| Formula | Method | Nearest surface Ir distance from adsorbate C [Å] | Longest carbon-carbon bond length in the adsorbate [Å] |
|---|---|---|---|
| CCHCH₂CCCH₂CHC* on Ir(211) | rev-vdW-DF2 | 1.94 | 1.53 |